Computed values

Calculations on Ag10Au2In3Bi (Pmmm) with r2SCAN yield an a-axis lattice constant of 5.924 Å, a b-axis lattice constant of 5.964 Å, a c-axis lattice parameter of 8.578 Å, a density ρ of 11.10 g/cm3 and a mean NN distance of 2.937 Å. Calculations on YFeCd5 (P4/mmm) with PBEsol (remark: not the ground state) yield an a-axis lattice constant of 4.628 Å, a c-axis lattice parameter of 7.008 Å, a density ρ of 7.820 g/cm3, a mean NN distance of 2.828 Å, a shortest Cd nearest-neighbour distance of 2.713 Å and a first-shell Cd bond distance (max.) of 3.272 Å.